Computed values

| formula | space group | case | functional | remark | result |
|---|---|---|---|---|---|
| CdMnTe2 | Pmmm | +1.2% shear strain between [010] and [100] | CHGNet 0.3.0 (machine-learned potential) | - | strain-induced change in total energy 0.123 meV atom⁻¹; shear stress 0.118 GPa |
| KLaO6Sn2 | P4/mmm, tetragonal | +2.4% biaxial strain in the (001) plane | r²SCAN | doubtful | strain-induced change in total energy 14.45 meV atom⁻¹ |
| ordered Mg0.2Zn0.8O | C2/m, monoclinic | +2.25% uniaxial strain along [001] | PET-OMAD-S (machine-learned potential) | - | strain-induced change in total energy 3.673 meV atom⁻¹; uniaxial stress (+ tensile, − compressive) 5.458 GPa |
| Ba2NbO6Sc | P4/mmm, tetragonal | +0.5% uniaxial strain along [110] | r²SCAN | - | strain-induced change in total energy 0.229 meV atom⁻¹; uniaxial stress (+ tensile, − compressive) 1.276 GPa |
| CsF6Rb2Sc | I4/m, tetragonal | -1.2% biaxial strain in the (110) plane | DFT-LDA | - | strain-induced change in total energy 1.469 meV atom⁻¹; average in-plane stress (σxx + σyy)/2 (tensile > 0) -1.046 GPa |
| Fe2Co3Ga | P4/mmm | -1.5% biaxial strain in the (100) plane | PET-OMat-S (machine-learned potential) | - | strain-induced change in total energy 3.023 meV atom⁻¹; average in-plane stress (σxx + σyy)/2 (tensile > 0) -2.731 GPa |
| MoSeTe | P-6m2, hexagonal | +1.2% biaxial strain in the (0001) plane | DFT-LDA | - | strain-induced change in total energy 3.451 meV atom⁻¹; average in-plane stress (σxx + σyy)/2 (tensile > 0) 2.319 GPa |
| CdHgSTe | P3m1, trigonal | -0.5% uniaxial strain along [0001] | PBEsol+D3 | - | strain-induced change in total energy 0.116 meV atom⁻¹; uniaxial stress (+ tensile, − compressive) -0.280 GPa |
| AgNi | P4/mmm, tetragonal | +2.4% uniaxial strain along [001], other dimensions held | CHGNet 0.3.0 (machine-learned potential) | - | strain-induced change in total energy 4.462 meV atom⁻¹; uniaxial stress (+ tensile, − compressive) 3.796 GPa |
| anti-CdCl2-type Cs2O | - | -2.25% biaxial strain in the (0001) plane | PET-MAD-S 1.6 (machine-learned potential) | doubtful: it relaxed to a cell whose proportions differ from the given one's by over 8% | strain-induced change in total energy 1.667 meV atom⁻¹; average in-plane stress (σxx + σyy)/2 (tensile > 0) -0.384 GPa |
| monoclinic Ga2O3 | - | +1.5% biaxial strain in the (010) plane, other dimensions held | MACE-MPA-0 (machine-learned potential) | - | strain-induced change in total energy 5.245 meV atom⁻¹; average in-plane stress (σxx + σyy)/2 (tensile > 0) 4.965 GPa |
| As4In6PSb | Pm, monoclinic | +1% biaxial strain in the (001) plane | PET-OMAD-S+D3(BJ) (machine-learned potential) | - | strain-induced change in total energy 1.933 meV atom⁻¹; average in-plane stress (σxx + σyy)/2 (tensile > 0) 1.086 GPa |
| spinel Cr2HgS4 | - | +0.5% uniaxial strain along [001] | CHGNet 0.3.0 (machine-learned potential) | - | strain-induced change in total energy 0.056 meV atom⁻¹; uniaxial stress (+ tensile, − compressive) 0.238 GPa |
| Ga8TeSe7 | P3m1 | -0.8% biaxial strain in the (0001) plane | PET-OMat-S+D3(BJ) (machine-learned potential) | - | strain-induced change in total energy 1.066 meV atom⁻¹; average in-plane stress (σxx + σyy)/2 (tensile > 0) -0.867 GPa |
| ordered Ga0.75Al0.25N | Pmc2_1, orthorhombic | -1.5% uniaxial strain along [100] | GFN1-xTB (tight binding) | - | strain-induced change in total energy 1.295 meV atom⁻¹; uniaxial stress (+ tensile, − compressive) -2.167 GPa |
| tetragonal S2Si | - | -4.5% uniaxial strain along [100] | DFT-LDA | - | strain-induced change in total energy 3.965 meV atom⁻¹; uniaxial stress (+ tensile, − compressive) -1.293 GPa |
| N8TeWZn6 | Pm, monoclinic | +2.4% uniaxial strain along [001], other dimensions held | GGA-PBE | - | strain-induced change in total energy 5.092 meV atom⁻¹; uniaxial stress (+ tensile, − compressive) 5.186 GPa |
| RhTe2 | Pnnm, orthorhombic | +0.5% uniaxial strain along [010] | GGA-PBEsol | - | strain-induced change in total energy 0.195 meV atom⁻¹; uniaxial stress (+ tensile, − compressive) 0.612 GPa |
| ordered Mg0.5Zn0.5O | P3m1, trigonal | +2% biaxial strain in the (0001) plane, other dimensions held | MACE-MPA-0 (machine-learned potential) | - | strain-induced change in total energy 8.776 meV atom⁻¹; average in-plane stress (σxx + σyy)/2 (tensile > 0) 5.383 GPa |
| Br3Cl3LaY | P-6, hexagonal | +2.25% biaxial strain in the (0001) plane, other dimensions held | GGA-PBE | - | strain-induced change in total energy 3.248 meV atom⁻¹; average in-plane stress (σxx + σyy)/2 (tensile > 0) 0.868 GPa |
| alpha-SSn | Pnma, orthorhombic | -1.5% biaxial strain in the (100) plane | rev-vdW-DF2 | - | strain-induced change in total energy 3.309 meV atom⁻¹; average in-plane stress (σxx + σyy)/2 (tensile > 0) -1.420 GPa |
| Sn3SiC4 | P-43m | +1.5% biaxial strain in the (001) plane, other dimensions held | PET-OMAD-S (machine-learned potential) | - | strain-induced change in total energy 6.541 meV atom⁻¹; average in-plane stress (σxx + σyy)/2 (tensile > 0) 4.706 GPa |
| Cr2F5 | C2/c, monoclinic | -2.25% uniaxial strain along [010] | PET-OMat-S (machine-learned potential) | - | strain-induced change in total energy 2.847 meV atom⁻¹; uniaxial stress (+ tensile, − compressive) -2.942 GPa |
| tetragonal CdCu2GeSe4 | - | -1.5% biaxial strain in the (110) plane | GGA-PBEsol | - | strain-induced change in total energy 3.627 meV atom⁻¹; average in-plane stress (σxx + σyy)/2 (tensile > 0) -1.664 GPa |